* elemental silicon (Si) in Fd-3m, ordered alloy with Bi substituting for 1 of 16 Si atoms, Si15Bi (F-43m), uncharged cell, stretched in the [111] direction with all other strains free to relax: r2SCAN strain perpendicular to both the pulling direction and [1-10] at 1% axial extension -0.2 %, strain perpendicular to both the pulling direction and [1-10] at 2.5% axial extension -0.6 %, strain perpendicular to both the pulling direction and [1-10] at 5% axial extension -1.1 %, strain perpendicular to both the pulling direction and [1-10] at 7.5% axial extension -1.4 %, strain perpendicular to both the pulling direction and [1-10] at 10% axial extension -1.6 %, strain perpendicular to both the pulling direction and [1-10] at 12.5% axial extension -1.8 %